Simulation summary

Task: estimate the PBEsol result for a (100) film of BaPt2Ga2 (about 9 Å thick, with In for the outermost Ga).
Answer: mean density of states in a window of roughly ±0.2 eV centred on E_F 0.501 states/eV per atom

Q: What does rVV10 give for a sheet of Nb3Se2 in I4/mmm (2 layers)?
A: The mean density of states in a window of roughly ±0.2 eV centred on E_F is 0.417 states/eV per atom.

Q: What does PBEsol give for La₂Sc₃ (112̄0) in R3̄m (d_slab = 3.4 Å)?
A: The mean density of states in a window of roughly ±0.2 eV centred on E_F is 2.957 states/eV per atom.

Q: What does SG4 give for Au₂Cu₃ (001) in Immm (d_slab = 14.6 Å)?
A: The mean density of states in a window of roughly ±0.2 eV centred on E_F is 0.301 states/eV per atom.